MACE-MPA-0 (machine-learned potential) run on monoclinic Ga2O3, +3% biaxial strain in the (001) plane, other dimensions held finished: energy difference ΔE with respect to the unstrained lattice = 20.83 meV/atom, average in-plane normal stress (+ tensile, − compressive) = 9.595 GPa
DFT (PBEsol) run on Ti2TaNbSi2Ge2 in Pmm2, +2% biaxial strain in the (010) plane (remark: doubtful: it includes the strain energy of another functional's geometry) finished: energy difference ΔE with respect to the unstrained lattice = 18.27 meV/atom
PET-MAD-S 1.6 (machine-learned potential) run on Sc4InN5 in C2/m, -1.6% biaxial strain in the (001) plane finished: energy difference ΔE with respect to the unstrained lattice = 8.041 meV/atom, average in-plane normal stress (+ tensile, − compressive) = -7.227 GPa
DFT (PBEsol) run on ordered AlAs0.5Sb0.5 in P3m1, -3% biaxial strain in the (0001) plane finished: energy difference ΔE with respect to the unstrained lattice = 20.67 meV/atom, average in-plane normal stress (+ tensile, − compressive) = -4.380 GPa
Tersoff (force field) run on SiO2 in P6422, -0.5% uniaxial strain along [11-20] finished: energy difference ΔE with respect to the unstrained lattice = 0.096 meV/atom, tension-positive uniaxial stress = -0.429 GPa
PBE0 run on In2Al4AsPSb4 in P3m1, +3.38% shear strain between [1-100] and [11-20] (remark: doubtful: it includes the strain energy of another functional's geometry) finished: energy difference ΔE with respect to the unstrained lattice = 3.425 meV/atom
SevenNet-l3i5 (machine-learned potential) run on PdNi in P-6m2, +0.75% biaxial strain in the (10-10) plane finished: energy difference ΔE with respect to the unstrained lattice = 1.156 meV/atom, average in-plane normal stress (+ tensile, − compressive) = 1.830 GPa
MACE-MPA-0 (machine-learned potential) run on Sc12MnCoTe4 in P-62m, +2.25% biaxial strain in the (0001) plane, other dimensions held finished: energy difference ΔE with respect to the unstrained lattice = 8.937 meV/atom, average in-plane normal stress (+ tensile, − compressive) = 2.783 GPa